DFT results

Ag3Pd3Sn2 [R3m], +4.5% shear strain between [0001] and [1-100] by WC => N(E) within ~0.2 eV of EF 0.328 states/eV per atom, strain-induced change in total energy 3.067 meV/atom, tangential stress 1.275 GPa
Sr2Pd2SiGe5 [Amm2] by rMS-RPBEl => N(E) within ~0.2 eV of EF 0.351 states/eV per atom
MnCoSi2 [P21] by DFT (PBEsol) => N(E) within ~0.2 eV of EF 0.764 states/eV per atom
MnFe2Sn3 [Cmmm] by LAK => N(E) within ~0.2 eV of EF 0.529 states/eV per atom, spin polarization near the Fermi level -16.63 %, maximum site-projected spin moment 3.397 Bohr magnetons
C49 ZrSi2, under 15 GPa by DFT (r2SCAN) => N(E) within ~0.2 eV of EF 0.172 states/eV per atom
YFeGa [P4/nmm] by DFT (r2SCAN) => N(E) within ~0.2 eV of EF 0.569 states/eV per atom
Sr2AuPd3Ga4 [P-4m2] by DFT (LDA) => N(E) within ~0.2 eV of EF 0.537 states/eV per atom
Pt7Cu [Fm-3m] by SG4 => N(E) within ~0.2 eV of EF 1.169 states/eV per atom
Sc4MgZnGa2 [P4/mmm] by DFT (r2SCAN) => N(E) within ~0.2 eV of EF 0.653 states/eV per atom
Ca2Pt2Zn [Immm] by DFT (PBEsol) => N(E) within ~0.2 eV of EF 0.400 states/eV per atom, Hill shear modulus 38.24 GPa, Young's modulus (Voigt–Reuss–Hill average) 100.3 GPa, ν (Hill average) 0.312, longitudinal sound speed in the polycrystalline material 4.007 km/s, speed of sound (shear waves, polycrystal) 2.095 km/s
La3Cu2Sn4 [C2/m], (100) plane strained biaxially by +1% by DFT (LDA) => N(E) within ~0.2 eV of EF 0.423 states/eV per atom
Hf3Ge2 [P4/mbm], +6.75% shear deformation between [001] and [110] by hybrid DFT (HSE06) => N(E) within ~0.2 eV of EF 0.483 states/eV per atom, strain-induced change in total energy 30.36 meV/atom, tangential stress 7.610 GPa
Ni3Cd4 [R-3m] by mBEEF => N(E) within ~0.2 eV of EF 0.502 states/eV per atom
Ti2ZnGa [P4/mmm] by AM05 => N(E) within ~0.2 eV of EF 0.914 states/eV per atom, Fermi velocity averaged over the Fermi surface 2.616 10⁵ m/s
Ta3W3Ti2 [Immm] by hybrid DFT (HSE06) => N(E) within ~0.2 eV of EF 0.689 states/eV per atom
TiVAl [I4mm], cell parameters taken from CoVAl by DFT (PBEsol) => N(E) within ~0.2 eV of EF 1.341 states/eV per atom, Fermi velocity averaged over the Fermi surface 1.898 10⁵ m/s, spin polarization near the Fermi level 10.67 %, maximum site-projected spin moment 0.153 Bohr magnetons
UCoP2 [P4/nmm] by hybrid DFT (HSE06) => N(E) within ~0.2 eV of EF 0.431 states/eV per atom, spin polarization near the Fermi level 30.45 %, maximum site-projected spin moment 1.576 Bohr magnetons
Mg2TiPb [P4/mmm], on the lattice of Mg2TiHg by PBEsol+SOC => N(E) within ~0.2 eV of EF 0.599 states/eV per atom, Fermi velocity averaged over the Fermi surface 3.709 10⁵ m/s
WPt4Ag3 [I4/mmm] by hybrid DFT (HSE06) => N(E) within ~0.2 eV of EF 0.304 states/eV per atom, Hill shear modulus 69.61 GPa, Young's modulus (Voigt–Reuss–Hill average) 184.8 GPa, elastic stiffness c11 246.4 GPa, elastic stiffness c12 151.6 GPa, elastic stiffness c13 145.8 GPa
LaHgPb [P63mc], cell parameters taken from EuHgPb by DFT (PBEsol) => N(E) within ~0.2 eV of EF 0.928 states/eV per atom
Pt5Ni4Co [P4/mmm], +1.8% shear deformation between [110] and [001] by DFT (PBEsol) => N(E) within ~0.2 eV of EF 1.437 states/eV per atom, spin polarization near the Fermi level -42.31 %, maximum site-projected spin moment 1.866 Bohr magnetons, strain-induced change in total energy 1.826 meV/atom, tangential stress 2.481 GPa
CuSbS [Pmn21], cell parameters taken from CuSbSe by DFT (LDA) => N(E) within ~0.2 eV of EF 0.348 states/eV per atom
MnAlPb [P4/nmm], cell parameters taken from MnAlGe by TASK => N(E) within ~0.2 eV of EF 0.276 states/eV per atom, spin polarization near the Fermi level 36.72 %, maximum site-projected spin moment 2.613 Bohr magnetons
TaRuNiSi3 [R3m] by MN15-L => N(E) within ~0.2 eV of EF 0.369 states/eV per atom